Computed values

crystal; system; theory; mean Ta-F bond length [Å]; mean Ta-N bond length [Å]; shortest intermolecular fluorine–hydrogen contact distance [Å]; shortest H···H contact between neighboring molecules [Å]; shortest intermolecular carbon–hydrogen contact distance [Å]
solid Ta(tBu-amd)2(NtBu)F; molecular crystal, space group P21/c, 4 formula units per primitive cell, an ordered model of a disordered crystal; rev-vdW-DF2; 1.949; 2.145; 2.23; 2.02; 2.78